DFT results

1. In3AlAs4 in P-43m, Pt on Al's site, an ordered alloy: r²SCAN+rVV10 with HSE06 band edges (remark: a lower state may be missing; such peaks were too low in GaN) emission maximum assuming radiative electron capture by a center of charge +1 0.53 eV
2. Zn<sub>4</sub>SeS<sub>3</sub> in P-43m, Si dopant on a S site, ordered alloy: r²SCAN with HSE06 band edges (remark: such peaks were too low in GaN) vertical emission energy for radiative hole capture by the -1 state 1.31 eV
3. zinc-blende ZnSe, interstitial Mn atom: r²SCAN with HSE06 band edges (remark: a lower state may be missing; such peaks were too low in GaN) vertical emission energy for radiative hole capture by the +1 state 0.89 eV
4. HfZrO4 in P21, Ca on Zr's site, an ordered alloy: r²SCAN with HSE06 band edges + a polaron self-interaction correction (remark: a charge may not be stable; such peaks were too low in GaN) emission maximum assuming radiative electron capture by a center of charge -1 3.55 eV
5. zinc-blende boron nitride, Mn dopant on a B site: r²SCAN with HSE06 band edges (remark: such peaks were too low in GaN; this method missed its lab check on levels) emission maximum assuming radiative electron capture by a center of charge +1 3.09 eV
6. AlInP<sub>2</sub> in P-4m2, interstitial Ar atom: r²SCAN with HSE06 band edges (remark: the carriers may be the host's own; a lower state may be missing; such peaks were too low in GaN) emission maximum assuming radiative electron capture by a center of charge +2 0.81 eV
7. stibnite antimony(III) sulfide, Er dopant on a Sb site, Wyckoff 4c, CN = 5 (S), d<sub>avg</sub> = 2.70 Å: r²SCAN+rVV10 with HSE06 band edges (remark: such peaks were too low in GaN) vertical emission energy for radiative hole capture by the -2 state 0.71 eV
8. rutile GeO2 in P42/mnm, interstitial Cu: r²SCAN with HSE06 band edges (remark: a lower state may be missing; such peaks were too low in GaN) vertical emission energy for radiative hole capture by the +1 state 0.88 eV
9. trigonal yttrium oxide fluoride, Ba dopant on an Y site: r²SCAN with HSE06 band edges + a polaron self-interaction correction (remark: a charge may not be stable; such peaks were too low in GaN; this method missed its lab check on levels) emission maximum assuming radiative electron capture by a center of charge 0 3.89 eV
10. 2H-MoSe2 in P63/mmc, Au on Mo's site: r²SCAN+rVV10 with HSE06 band edges (remark: such peaks were too low in GaN) vertical emission energy for radiative hole capture by the -1 state 0.66 eV
11. Al<sub>7</sub>GaN<sub>8</sub> in Cm, Au dopant on a Ga site, ordered alloy: r²SCAN with HSE06 band edges (remark: such peaks were too low in GaN) vertical emission energy for radiative hole capture by the -2 state 2.32 eV
12. AlGa<sub>3</sub>P<sub>4</sub> in P-43m, Sn dopant on a P site, ordered alloy: r²SCAN with HSE06 band edges (remark: such peaks were too low in GaN; this method missed its lab check on levels) emission maximum assuming radiative electron capture by a center of charge 0 1.25 eV
13. ZnMgSe<sub>2</sub> in P-4m2, Ru dopant on a Zn site, ordered alloy: r²SCAN+rVV10 with HSE06 band edges (remark: such peaks were too low in GaN) vertical emission energy for radiative hole capture by the -1 state 2.10 eV
14. cubic dysprosium(III) oxide, Li dopant on a Dy site, lattice site of multiplicity 8 and Wyckoff letter a, bonded to 6 O, bond lengths averaging 2.28 Å: r²SCAN with HSE06 band edges + a polaron self-interaction correction (remark: such peaks were too low in GaN) emission maximum assuming radiative electron capture by a center of charge -1 2.80 eV
15. α-AlF3 in R-3c, Bi on Al's site: r²SCAN with HSE06 band edges (remark: such peaks were too low in GaN) emission maximum assuming radiative electron capture by a center of charge +1 6.59 eV
16. cubic SrTiO3 in Pm-3m, Ce on Sr's site: r²SCAN with HSE06 band edges (remark: such peaks were too low in GaN; not checked against measurements) vertical emission energy for radiative hole capture by the +1 state 1.17 eV
17. tetragonal lead titanium oxide, Pd dopant on a Pb site: r²SCAN with HSE06 band edges (remark: such peaks were too low in GaN) vertical emission energy for radiative hole capture by the -2 state 0.94 eV
18. MgZn7Se8 in F-43m, Nb on Mg's site, an ordered alloy: r²SCAN with HSE06 band edges (remark: such peaks were too low in GaN) emission maximum assuming radiative electron capture by a center of charge +2 1.58 eV
19. Al<sub>7</sub>BN<sub>8</sub> in Cm, Sc dopant on an Al site, alloy with ordered site occupancy, 4b crystallographic site with 4 adjacent nitrogen atoms, 1.90 Å away on average: r²SCAN with HSE06 band edges (remark: such peaks were too low in GaN) vertical emission energy for radiative hole capture by the -1 state 3.34 eV
20. Al<sub>4</sub>Sb<sub>3</sub>As in P-43m, F dopant on a Sb site, ordered alloy: r²SCAN+rVV10 with HSE06 band edges (remark: such peaks were too low in GaN) emission maximum assuming radiative electron capture by a center of charge +2 0.56 eV
21. rutile magnesium difluoride in P4<sub>2</sub>/mnm, Rh dopant on a Mg site: r²SCAN with HSE06 band edges (remark: such peaks were too low in GaN) emission maximum assuming radiative electron capture by a center of charge +1 2.80 eV
22. Al<sub>3</sub>InP<sub>4</sub> in P-43m, Sn dopant on a P site, ordered alloy: r²SCAN with HSE06 band edges (remark: such peaks were too low in GaN; this method missed its lab check on levels) emission maximum assuming radiative electron capture by a center of charge 0 0.97 eV
23. fluorite cerium(IV) oxide, Bi dopant on a Ce site: r²SCAN with HSE06 band edges (remark: such peaks were too low in GaN; this method missed its lab check on levels) emission maximum assuming radiative electron capture by a center of charge +1 1.66 eV
24. Al<sub>3</sub>GaP<sub>4</sub> in P-43m, interstitial Fe atom, ordered alloy: r²SCAN with HSE06 band edges (remark: a lower state may be missing; such peaks were too low in GaN) vertical emission energy for radiative hole capture by the 0 state 1.22 eV